DFT results

Formula, Space group, System, Theory, Remark, Result
addition reaction RuOF₄ + HBr → Ru(OH)BrF₄ in the gas phase, -, -, PBE0-D3(BJ)//ωB97X-D3(BJ), not checked against measurements; spin-contaminated, enthalpy of reaction at 298 K -12.0 kJ mol⁻¹
non-crystalline La₂O₃, -, "reaction La-O + H2O → La-OH + H-O of one molecule with one La-O bond, reaction at one typical 2.34 Å bond, where the attacked La has 7 O ligands and the departing O binds 4 La at 96°, 102° and 102° to that bond", PBE0-D3(BJ) on r²SCAN+rVV10 geometries, not checked against measurements; a learned potential made the glass; other bonds change too; the search is unsure in glasses with a metal, energy of the unreacted molecule adjacent to the bond vs. the isolated molecule and guest-free glass 0.23 eV
"Zr(NMe2)4 adsorbed on fluorinated bixbyite In2O3(111), with 3.4 bridging F per nm²", -, "non-dissociative adsorption, θ = 0.56 nm⁻²", r²SCAN+rVV10, a bond of the surface opens, "surface distortion energy 1.33 eV; E_def(adsorbate) 1.87 eV; interaction energy (E_int) of the distorted fragments, adsorbate and surface -6.37 eV; nonlocal correlation contribution to the adsorption energy (dispersion) -1.00 eV"
Al–N bond cleavage in Al(OH)₂(H₂O)-NH₂ (a cluster model of AlN) by H₃PO₄ in aqueous solution, -, "3 extra explicit H2O, [etchant] = 1 M, incoming ligand coordinates to the metal first", PBE0-D3(BJ)/SMD//B3LYP-D4, "this method missed its lab check; the metal has fewer neighbors than in many solids, so may react far more easily than its film; the metal may hold too few waters; ωB97M-V's barriers on metals are below measured ones", "overall free-energy barrier ΔG‡ (25 °C, largest climb from the reactants or any earlier minimum) 34.6 kJ mol⁻¹; log10(k_Eyring/s⁻¹) per bond at 25 °C with 1 mol/L etchant 6.7"
"C interstitial near the polar-face interfaces of SiO₂ on 4H-SiC, model 3", -, "a-SiO₂ on 4H-SiC(0001), Si face, interface 1, 4.9 Å into the SiO₂, neighbours 1 O, 1 Si at q = +2, 1 O, 2 Si at q = -1", hybrid DFT (HSE06), one site in one model; shallow levels aren't counted; includes a wider rearrangement of the stack; the defect moves or rebonds away from this site; its depth differs with its charge, "stable charge state q at E_F = E_V (4H-SiC) 2 e; q(E_F = E_C), 4H-SiC -1 e"
Hf_Si close to the HfO₂–Si(001) interface, -, "2.7 Å into the Si from interface 2, the lower (001) face of Si against HfO2, at a site bonded to 4 Si", HISS, one site in one model; includes a wider rearrangement of the stack; not converged with the cell's size; its depth differs with its charge, "Hubbard U of the defect level, U_eff, with q = +1 as the middle charge state 0.38 eV"
2H-WS2, P63/mmc, "C on S's site next to C on S's site, 2H polytype, at the measured lattice, charge 0, D3h symmetry", DFT (PBEsol), -, C-C bond distance at the defect site 1.754 Å
wurtzite AlN, P63mc, "B on Al's site next to S on N's site, charge -1, Cs symmetry", RPBE at r²SCAN's lattice, -, average distance between the defect B and its 3 neighbouring N atoms in a supercell of 72 lattice sites sampled at a single k-point 1.673 Å
reaction Cu(hfac)(cod)* → Cu(hfac)* + cod* on Al/Cu-terminated θ-CuAl2(101), -, "cod: 1,5-cyclooctadiene, hfac: hexafluoroacetylacetonate", RPBE//rev-vdW-DF2, it probably has a faster way to split, activation energy from the adsorbed reactant 0.28 eV; transition-state energy referenced to the vapour-phase reactant 0.03 eV
ligand-exchange intermediate for WH(O)Cl₃(g) + BH₃(g) → WH₂(O)Cl₂(g) + BH₂Cl(g), -, "singlet state, old and new bonds both present", r²SCAN-D4//ωB97X-D3(BJ), not checked against measurements, relative enthalpy at 298 K (vs. separated reactants) -67.4 kJ mol⁻¹
"SiH3(NiPr2) adsorbed on hydroxylated monoclinic HfO2(001), with 7.6 bridging OH per nm²", -, "coverage 0.95 per nm², intact", r²SCAN+rVV10, -, net charge of the adsorbed species by Bader partitioning 0.21 e; VL shift upon adsorption -0.21 eV
amorphous Ga-Zn mixed oxide with a molar Ga-to-Zn ratio of 5:1, -, "Ga atom (bonded to 5 O; 2.75 Å from the defect) at interstitial H (charge +1; as a hydroxyl; nearest metals Ga at 2.4 Å, Zn at 2.5 Å, Zn at 2.5 Å, Ga at 2.6 Å and Ga at 2.8 Å)", DFT (r2SCAN), such values missed their lab check; a learned potential made the glass, ⁷¹Ga quadrupole coupling constant (C_Q) 23.5 MHz; EFG asymmetry parameter η 0.62
tetragonal tungsten disilicide (WSi₂), #139, interstitial He diffusion, DFT (r2SCAN), not checked against measurements, migration energy E_m within the (001) plane excluding ZPE 0.56 eV; ZPE-corrected diffusion barrier in the (001) plane 0.50 eV
amorphous In-Ga-Zn oxide (In:Ga:Zn = 3:2:1), -, "In atom (bonded to 5 O at 2.08 to 2.20 Å), defect-free, quenched sample 3", r²SCAN with semicore states, "such values missed their lab check, which had only other elements; a learned potential made the glass", C_Q (e²qQ/h) of ¹¹⁵In 249 MHz
one Pb atom on free-standing monolayer 1H-TaS2 with O in place of one S of the upper face, -, at the transition state for passing through, rev-vdW-DF2, -, "deformation energy, E_def, of the 2D sheet 5.96 eV"
"dimerized Ge(100) slab (2×1 reconstruction, one terminal H per dimer atom)", -, "band of the C-H stretch of CH2 bonded to C and N (the higher in wavenumber of 2 such; one mode per cell) at the reacting site after the step Ge-H* + Hf(NEtMe)4 → Ge-NEtMe* + HfH(NEtMe)3, 1.3 nm² per periodic cell", r²SCAN+rVV10, the product may have lower forms, "average bond length for the stretching mode 1.099 Å; interatomic force constant along the bond axis, from the Cartesian Hessian 27.8 eV/Å²"